Compound  Space group  Case  Functional  Remark  Result  experiment
Cd2Zn3Se3Te2  R3m  -  PET-OMAD-S (machine-learned potential)  -  atomic volume 26.9 Å^3/atom  -
rocksalt InP  No. 225  (001) biaxial strain, ε = -0.5%  r²SCAN-L  -  theoretical band gap E$_{g}$ 0.00 eV  unstrained InP (phase not stated): band gap 1.41 eV (77 K, direct)
RuAsTe  P21  -  r2SCAN  -  average of the 4 shortest interatomic distances from the Te site 2.643 Å  -
Sn2Pb2HgTe5  Cm  -  HSE06  -  theoretical band gap E$_{g}$ 0.00 eV  -
Mg3TeSe2  Immm  -1% biaxial strain in the (010) plane  GLLB-SC  -  effective mass of electrons 0.31 m0  -
Ca2Rh3P  R-3m  -  MS0  -  density of states within about 0.2 eV of the Fermi energy 0.472 states/eV per atom  -
Mg$_{4}$CrSTe$_{4}$  No. 82  -  PET-OMat-S (machine-learned potential)  doubtful: it relaxed to a cell whose proportions differ from the given one's by over 8%  elastic stiffness coefficient c$_{44}$ 13.80 GPa; isotropic Poisson ratio (VRH) 0.401; polycrystalline P-wave velocity 3.645 km s⁻¹; transverse wave speed c$_{T}$ in a polycrystalline solid 1.479 km s⁻¹; Debye temperature from elastic constants 158.3 K  -
Ti$_{3}$Ta$_{3}$C$_{4}$  No. 156  -  r2SCAN  -  E$_{form}$ -0.68 eV per atom  -
ordered Be$_{2}$MgSe$_{0.5}$Te$_{2.5}$  No. 8  at a pressure of 2 GPa  HSE06  -  theoretical band gap E$_{g}$ 2.85 eV  -
Ba$_{2}$PBr  No. 166  -  PBEsol  without LO-TO splitting  highest phonon wavenumber at q = 0 (without LO–TO splitting) 214 cm⁻¹  -
C$_{18}$H$_{22}$As$_{2}$O$_{4}$  No. 2  -  rMGGAC  -  theoretical band gap E$_{g}$ 3.18 eV  -
β-Cr2N  P-31m  at 4 GPa  r2SCAN  -  volume change -1.230 %  -
C$_{2}$H$_{9}$N$_{11}$O$_{8}$  No. 15  at a pressure of 2 GPa  r²SCAN+rVV10  -  m$_{h}$* (harmonic average over directions) 3.990 m0  -
PdAuAg2Sn6  P2  +1.6% uniaxial strain along [100], other dimensions held  LDA  -  density of states within about 0.2 eV of the Fermi energy 0.406 states/eV per atom  -
epsilon-Co  No. 213  under biaxial strain of -3.6% in the (001) plane, other dimensions fixed  MACE-MPA-0 (machine-learned potential)  -  E$_{strained}$ − E$_{unstrained}$ 45.88 meV atom⁻¹; mean in-plane stress σ$_{∥}$ (positive = tensile) -20.24 GPa  -
cubic perovskite BaRuO$_{3}$  No. 221  -  LAK  -  density of states within about 0.2 eV of the Fermi energy 0.266 states/eV per atom; spin polarization P close to the Fermi level -39.07 %; highest spin moment of any atom 1.964 Bohr magnetons  -
Gd$_{3}$AlO  No. 115  at a pressure of 3 GPa  HSE12s  -  density of states within about 0.4 eV of the Fermi energy 0.441 states/eV per atom; highest spin moment of any atom 7.121 Bohr magnetons  -
HgGa$_{4}$As$_{4}$S  No. 160  (10$\bar{1}$0) biaxial strain, ε = +1.2%  HSE06  -  theoretical direct gap E$_{g}$,dir 0.935 eV; E$_{strained}$ − E$_{unstrained}$ 2.948 meV atom⁻¹; mean in-plane stress σ$_{∥}$ (positive = tensile) 1.736 GPa  -
ordered PbSnSe$_{0.5}$S$_{1.5}$  No. 65  -  PBEsol  -  atomic volume 25.4 Å^3/atom  -
BaLaNS  No. 29  -  AM05  doubtful: it includes the strain energy of another functional's geometry  E$_{form}$ -1.74 eV per atom  -
Ru$_{6}$Ga$_{5}$Sn  No. 65  -  r2SCAN  -  E$_{form}$ -0.28 eV per atom  -
LiAcFeH$_{6}$  No. 156  uniaxially strained by -1% along [0001]  PBEsol  -  E$_{strained}$ − E$_{unstrained}$ 0.319 meV atom⁻¹; axial stress under uniaxial loading (tensile positive) -0.899 GPa  -
C$_{5}$H$_{3}$Cl$_{2}$N  No. 42  -  BEEF-vdW  -  E$_{form}$ -0.11 eV per atom  -
Sc3Sn  Pm-3m  -  PBEsol  -  atomic volume 21.9 Å^3/atom  -